DFT results

LDA gives trigonal Ge2Al2S5 (space group P-3m1, trigonal) a mean atomic volume of 18.0 Å³/atom.
PBE+D3(BJ) gives orthorhombic WMoSe4 (space group Pmmn, orthorhombic) ((010) biaxial strain, ε = +1%) a mean atomic volume of 20.1 Å³/atom.